First-principles data

CuSe$_2$Cl [P2$_1$/c, no. 14] by HSE06 => computed monolayer band gap 1.81 eV
LaV$_3$O$_9$ [P2$_1$/m, no. 11], O$_\text{i}$ by r2SCAN with HSE06 band edges (remark: further charges may be stable) => E(0/2+) - E$_{VBM}$ 1.07 eV, E$_{CBM}$ - E(0/2+) 3.13 eV, E(2−/0) - E$_{VBM}$ 2.94 eV, E$_{CBM}$ - E(2−/0) 1.26 eV
ferroelectric orthorhombic hafnium oxide, (V$_\text{Hf}$ + H$_\text{i}$) complex by PBE0 (remark: the host may rearrange around v_Hf–H_i(0)) => acceptor ionization energy (−/0) 2.00 eV
ordered Ga$_{1.75}$Al$_{0.25}$O$_3$ [P$\bar{1}$, no. 2], Al_Ga + Ga_Al antisite pair, charge: 0 by r2SCAN => E$_f$ (close antisite pair) 0.03 eV
In$_{0.622}$Al$_{0.378}$Sb [F$\bar{4}$3m, no. 216], randomly mixed alloy by r2SCAN+rVV10 => cell volume per atom 32 Å³ per atom
C15 Laves phase BaPd2 [Fd-3m], (100) surface, ending in 2 Pd over Ba by r2SCAN => work function φ 3.3 eV
SbOF$_3$ [Immm, no. 71] by r2SCAN+rVV10 => computed direct gap E$_g$,dir with spin-orbit coupling included 3.04 eV
ScMnSi(0001) slab [P$\bar{6}$2m, no. 189], Sc$_3$Si-terminated, with Mn$_3$Si$_2$ beneath by r2SCAN => work function φ 3.7 eV